Calculated properties

Q: What does r2SCAN give for an O vacancy near the interface of SiO2 on relaxed Si0.5Ge0.5(001) (0.0 Å into the amorphous SiO2 from interface 1, at a site bonded to 2 Si) (remark: one site in one model; shallow levels aren't counted)?
A: The thermodynamically stable charge state for all Fermi levels in the Si$_{0.5}$Ge$_{0.5}$ gap is 0.00 e.